First-principles data

At the PBEsol level, the (10-10) surface of C14 ZrMn2 (space group P63/mmc) (4.2 Å film) shows an E_vac − EF of 3.6 eV.